Computed values

Q: What does MACE-MPA-0 (machine-learned potential) give for high-temperature hexagonal BaAl2O4 (ε_[0001] = +1.5%, uniaxial)?
A: The strain-induced change in total energy is 1.877 meV/atom and the longitudinal stress in uniaxial tension (+) or compression (−) is 2.574 GPa.